First-principles data

Formula & Space group & System & Theory & Calculated band gap [eV] \\
\hline
CaMo2O4 & I41/amd & - & HSE06 & 2.3 \\
trigonal Ca$_{3}$S$_{2}$Te & P$\bar{3}$m1 & (0001) biaxial strain, ε = -0.75% & DD-r2SCANH & 2.5 \\